DFT results

Calculations on MoF6* dissociation to MoF5* + F* on CO/Mo(110) with 10.7 CO species/nm² (in-plane cell area 1.12 nm²) with optB88-vdW//rev-vdW-DF2 (remark: the same calculation in rev-vdW-DF2 missed its lab check on clean surfaces' barriers; any barrier to entering the layer is left out) yield a transition-state energy relative to the gas-phase reactant of -0.08 eV. Calculations on Ru(CO)5* dissociation into Ru(CO)4* and CO* on H-precovered Ru(0001) (7.5 H/nm²) (in-plane cell area 1.59 nm²) with optB88-vdW//rev-vdW-DF2 (remark: the same calculation in rev-vdW-DF2 missed its lab check on clean surfaces' barriers) yield a transition-state energy relative to the gas-phase reactant of -3.94 eV and a transition-state destabilization relative to the clean surface, both energies referenced to the gas (positive = less stable) of 0.37 eV. With r2SCAN+rVV10//rev-vdW-DF2, we obtain for the reaction BH3* → BH2* + H* on Ir(111) precovered with 1.9 acac per nm² (1.61 nm² cell, acac: acetylacetonate) (remark: the same calculation in rev-vdW-DF2 missed its lab check on clean surfaces' barriers; any barrier to entering the layer is left out; the saddle is mainly another motion than the bond's breaking; further bonds break past the saddle) a transition-state energy relative to the gas-phase reactant of -2.99 eV. With optB88-vdW//rev-vdW-DF2, we obtain for loss of one N(CH3)2 ligand from adsorbed Ti(N(CH3)2)4 to give adsorbed Ti(N(CH3)2)3 and adsorbed N(CH3)2 on Si-terminated TiSi2(111) in the C54 structure, carrying 5.5 I per nm² (in-plane cell area 1.82 nm²) (remark: the same calculation in rev-vdW-DF2 missed its lab check on clean surfaces' barriers; the barrier may be too high, as the path starts above the reactants' lowest state; the layer rearranges into a higher form than its reference, and a lower one may exist; any barrier to entering the layer is left out) a transition-state energy relative to the gas-phase reactant of -0.65 eV. Calculations on the reaction CH3CH(CH3)OH* → CH3C(CH3)OH* + H* on Rh(111) precovered with 1.9 (MeCp) per nm² (1.57 nm² cell) with r2SCAN+rVV10//rev-vdW-DF2 (remark: the same calculation in rev-vdW-DF2 missed its lab check on clean surfaces' barriers; any barrier to entering the layer is left out; the slab's lower magnetic state isn't used) yield a transition-state energy relative to the gas-phase reactant of -0.06 eV. With RPBE//rev-vdW-DF2, we obtain for the reaction HCl* → Cl* + H* on Si-terminated IrSi(011) (axes b < a < c) precovered with 12.7 F per nm² (1.57 nm² cell) (remark: the layer has a lower arrangement that the search missed; the surface itself rearranges; counts from the reactant's rearranged layer; the search may have missed a lower arrangement of the layer; may include a further rebuilding of the surface; the layer is metastable; any barrier to entering the layer is left out; only an estimate, as no saddle converged) a transition-state energy relative to the gas-phase reactant of 0.68 eV. Calculations on the reaction Ni(iPr-dad)2* → Ni(CH3CH(CH3)NCHCHNC(CH3)CH3)(iPr-dad)* + H* on Ni/Si-terminated NiSi(111) precovered with 2.6 H per nm² (1.54 nm² cell, iPr-dad: 1,4-diisopropyl-1,4-diazabutadiene) with RPBE//rev-vdW-DF2 (remark: any barrier to entering the layer is left out) yield a transition-state energy relative to the gas-phase reactant of 1.11 eV. With optB88-vdW//rev-vdW-DF2, we obtain for the reaction Al(N(CH3)2)3* → Al(N(CH3)2)2* + N(CH3)2* on Al-terminated θ-CuAl2(001) precovered with 2.2 Me-amd per nm² (1.83 nm² cell, Me-amd: N,N'-dimethylacetamidinate) (remark: the same calculation in rev-vdW-DF2 missed its lab check on clean surfaces' barriers; the layer has a lower arrangement that the search missed; the layer rearranges into a higher form than its reference, and a lower one may exist; any barrier to entering the layer is left out) a transition-state energy relative to the gas-phase reactant of -0.97 eV. With RPBE//rev-vdW-DF2, we obtain for the reaction AlH3(N(CH3)3)* → AlH3* + N(CH3)3* on Al/Ni-terminated NiAl(110) precovered with 3.0 Me-amd per nm² (1.64 nm² cell, Me-amd: N,N'-dimethylacetamidinate) (remark: getting through the layer probably has a higher barrier) a transition-state energy relative to the gas-phase reactant of 2.81 eV. Calculations on ScBr3* dissociation to ScBr2* and Br* on the Al/Sc-terminated Al3Sc(111) surface at a preadsorbed CH3CH(CH2)CH3 coverage of 3.4 nm⁻² (in-plane cell area 1.16 nm²) with r2SCAN+rVV10//rev-vdW-DF2 (remark: the same calculation in rev-vdW-DF2 missed its lab check on clean surfaces' barriers; the barrier may be too high, as the path starts above the reactants' lowest state; the saddle has no imaginary mode on a rigid slab; the layer rearranges into a higher form than its reference, and a lower one may exist; any barrier to entering the layer is left out) yield a transition-state energy relative to the gas-phase reactant of -1.05 eV.